Simulation summary

DFT (r2SCAN) run on Ti5In3 (space group No. 193) finished: mean density of states in a window of roughly ±0.4 eV centred on E_F = 1.074 states/eV per atom
DFT (LDA) run on 2H-TaS2 finished: mean density of states in a window of roughly ±0.4 eV centred on E_F = 0.649 states/eV per atom
r2SCAN+rVV10 run on ZrTiAs2 (space group No. 186), Mn substituting for Ti, 1 in 8 finished: mean density of states in a window of roughly ±0.4 eV centred on E_F = 0.457 states/eV per atom, degree of spin polarisation around E_F = 3.75 %, total spin magnetic moment of the cell = 4.342 Bohr magnetons, maximum spin magnetic moment on a single atom = 4.076 Bohr magnetons
DFT-PBEsol run on Ca2ZrPt3Ge4 (space group P-4m2), As substituting for Ge (site 2 of 3), 25% As finished: mean density of states in a window of roughly ±0.4 eV centred on E_F = 0.431 states/eV per atom